Calculated properties

formula & space group & case & functional & remark & result \\
\hline
elementary step Ru(dmbd)(CO)3* → Ru(CH3C(CH)C(CH2)CH3)(CO)3* + H* on CO-precovered Ru(10-15) (5.9 CO/nm²) & - & 1.69 nm² cell, dmbd: 2,3-dimethylbutadiene & harmonic transition-state theory on optB88-vdW//rev-vdW-DF2 & the same calculation in rev-vdW-DF2 missed its lab check on clean surfaces' barriers; any barrier to entering the layer is left out; may be too fast, as any rise to the separated fragments isn't counted & log10 of the reaction probability per collision from the gas (300 °C, if the layer doesn't block it) 0.0 \\
RhF6 on Al/Rh-terminated RhAl(110) with 5.9 preadsorbed CH3 per nm² & - & in-plane cell area 1.01 nm² & rev-vdW-DF2 & a pose with a barely broken bond is lower; an adsorbed state may be short-lived; it may split as it lands & shortest bond from adsorbate Rh to surface Rh 2.95 Å; shortest bond from adsorbate F to surface Al 1.77 Å; longest Rh-F bond length within the adsorbate 2.31 Å \\
free-standing (-111) slab of monoclinic (P21/c) HfO2 with 6 cation layers & - & adsorbate-free, 1 Ca substituted for Hf and 1 O removed per 44 Å² cell, Ca one cation layer below the outermost & r²SCAN+rVV10 & this method missed its lab check; includes a move of the O vacancy to the surface & segregation energy from the film's middle (negative if favorable) -1.049 eV per Ca \\
bixbyite In2O3 & - & molybdenum–silicon defect pair (MoIn–SiIn), charge +2, spin 1, on the In site with 6 O at a mean 2.19 Å and the In site with 6 O at a mean 2.19 Å, about C1 symmetry, nucleus: In with 6 O at 2.13 to 2.29 Å, 3.34 Å from the atom with the most spin & PBEsol on HSE06 geometries & - & quadrupole coupling eQVzz/h of ¹¹⁵In 118 MHz; net spin on the atom (in its Voronoi cell) 0.019 electrons \\
3C-SiC(001)(2×1) covered with H elsewhere & - & band of the Si-H stretch of SiH bonded to two C and Si (one mode per cell) beside the reacting site before the step C2H2(g) → C2H2* (at the two atoms of one dimer (bare Si and bare Si)), in-plane cell area of 1.5 nm² & rev-vdW-DF2 & - & harmonic wavenumber 2141 cm-1 \\
theta-Al2O3 & C2/m & iron–vacancy defect pair (FeAl–VAl), in the lowest-energy configuration along its migration path & DFT-PBEsol & a rival form or path lies close; not checked against measurements & relaxation volume (charge -3, Fermi level at the valence band top) 5.9 Å³; relaxation volume (charge -3, Fermi level at the conduction band bottom) -15.7 Å³ \\
HfH(cyclo[CCHCHCHCH])Cl adsorbed on Hf/N-terminated HfN(100) & - & - & rev-vdW-DF2 & - & shortest bond from adsorbate Hf to surface N 2.18 Å; shortest bond from adsorbate Hf to surface Hf 3.18 Å; shortest bond from adsorbate C to surface Hf 2.30 Å; shortest bond from adsorbate Cl to surface Hf 2.68 Å; shortest bond from adsorbate H to surface Hf 2.02 Å; longest Hf-C bond length within the adsorbate 2.55 Å \\
ZrCl4 adsorbed on GaN(10-10), with one F on each top Ga and one H on each top N & - & coverage 1.01 per nm², intact & rev-vdW-DF2//r²SCAN+rVV10 & not checked against measurements; at best metastable, as a reacted form is lower in r2SCAN+rVV10 & adsorption energy (negative if bound) -1.32 eV \\